Simulation summary

monoclinic RhCs₄O₄ (010) surface [C2/m], 13.2 Å thick; mBEEF; largest spin moment on one atom: 1.613 μB
orthorhombic ordered GeSe₀.₅Te₀.₅ [Pmc2₁], 2D sheet, thickness of 4 layers; r2SCAN+rVV10; mean distance to the nearest neighbour: 2.635 Å
tetragonal zirconium monosulfide (100) surface [P4/nmm], 16.1 Å thick; MS1 (remark: doubtful: it includes the strain energy of another functional's geometry); surface energy: 1.13 J/m²
TaPd3 [Pmmn]; rev-vdW-DF2; theoretical band gap: 0.00 eV
monoclinic SnHf₂GeO₈ [P2/m], neutral vacancy on the O sublattice (V_O) (next to 1 Ge and 2 Hf), 24-atom simulation cell, with respect to the elemental phases; MACE-MPA-0+D3(BJ) (machine-learned potential); formation energy: 5.48 eV
orthorhombic SnAu₃La₃Mg₂ [Amm2], Ag-for-Mg substitution (Ag_Mg), 1-in-8 replacement; r2SCAN; density of states within about 0.4 eV of the Fermi level: 0.610 states/eV per atom
trigonal Tl₂PdF₆ [P-3m1]; HSE12; theoretical widest gap near the Fermi level: 4.160 eV; theoretical gap between filled and empty levels: 4.160 eV
tetragonal Zr₂YN₃ (001) surface [I4/mmm], 7.0 Å thick; TM (remark: doubtful: it includes the strain energy of another functional's geometry); surface energy: 1.88 J/m²
La₂CaO₂, thin film exposing the (101) face, around 12 Å in thickness, indices relative to the ordered structure's axes; PBEsol; density of states within about 0.2 eV of the Fermi level: 0.992 states/eV per atom
tetragonal Cr₂LaP₂ (101) surface [I4/mmm], 7.1 Å thick; LDA (remark: doubtful); work function: 4.40 eV
tetragonal Ir₃Ru [P4/mmm]; SG4; density of states within about 0.4 eV of the Fermi level: 0.904 states/eV per atom
monoclinic cesium tetraiodocadmate [P2₁/m], neutral vacancy on the I sublattice (V_I) (4-fold site), 28-atom host supercell; DD-r2SCANH; theoretical gap between filled and empty levels: 2.697 eV; net spin moment of the cell: 1 μB; largest spin moment on one atom: 0.239 μB
Zr2Pt2AlBi [I-42d], (110) surface, 11.2 Å film; HSE06 (remark: doubtful: the gap is so narrow that the bands may be crossed or inverted); theoretical band gap: 0.14 eV
rhombohedral Zn₂Cd₂S₃Se (11-20) surface [R3m], 8.0 Å thick; HSE06; theoretical band gap: 2.80 eV
Zr3SSe5 [P3m1], Sn substituting for Zr (site 1 of 3), 1 in 12; rVV10; substitution energy: 3.66 eV
rhombohedral AlZr₂N [R-3m]; r2SCAN; lattice constant a: 3.237 Å; lattice constant c: 21.71 Å
hexagonal Rh₃Lu₅ [P6₃/mcm], neutral vacancy on the Lu sublattice (V_Lu) (8-fold site), 32-atom host supercell; PBEsol; density of states within about 0.4 eV of the Fermi level: 0.617 states/eV per atom
cubic MoNb₂Hf [F-43m]; HSE06; density of states within about 0.4 eV of the Fermi level: 1.177 states/eV per atom
Rb2PuCl6 [P-3m1], (10-10) surface, 12.5 Å film; SevenNet-0 (machine-learned potential); surface energy: 0.07 J/m²
tetragonal Ni₅Pt₂Fe₃ (110) surface [P4/mmm], 7.3 Å thick; HSE06 (remark: doubtful: the run may have ended in a false, metastable or unconverged electronic or spin state); density of states within about 0.2 eV of the Fermi level: 0.288 states/eV per atom; spin polarisation near the Fermi level: -3.71 %; largest spin moment on one atom: 3.440 μB
orthorhombic SnLa₂Se₅ (100) surface [Pbam], 8.1 Å thick; r2SCAN; electron affinity: 5.32 eV
trigonal Nb₃TaMg₈O₁₈ [P3]; r2SCAN; formation energy: -3.08 eV per atom
Pb3ZnSTeSe2 [Amm2]; PET-OMAD-S (machine-learned potential); volume: 28.5 Å³ per atom
tetragonal MnBa₂O₄ (001) surface [I4/mmm], 13.1 Å thick; PET-OMat-S (machine-learned potential) (remark: not the ground state); surface energy: 0.28 J/m²